DFT results

With an optimally tuned hybrid (PBE-based), we obtain for chalcopyrite copper aluminum diselenide in I-42d a tuned short-range exact-exchange mixing parameter of 27.3 % and a Wannier spread Ω of the orbital used for tuning of 3.36 Å².
Calculations on O7Sn2Sr3 in Cmcm with HSE06 yield a calculated Eg of 4.14 eV.
Calculations on Li2Nb4O11 in C2/c with an optimally tuned hybrid (PBE-based, with a spin-orbit correction) yield a calculated band gap indirectness (E_dir − Eg) from the optimally tuned hybrid of 0.25 eV.
Calculations on a (110)-oriented AlHfMo surface in Imma with r²SCAN yield a work function of 3.88 eV.
Calculations on GaO3Si in P-31m with HSE06 with spin-orbit coupling yield a difference between the direct and fundamental band gaps (HSE06+SOC) of 0.00 eV and an Eg(HSE06) − Eg(HSE06+SOC) of 0.00 eV.
With r²SCAN, we obtain for CaIrZn3 in Cmcm an atomic volume of 17.4 Å^3/atom.
Calculations on a (10-14)-oriented Bi15S48Sc16Ta surface in R3 with r²SCAN yield a specific surface energy of 0.59 J/m².
With r²SCAN, we obtain for AuCd11Hg12O24 in C2/m a bulk modulus B0 of 56 GPa.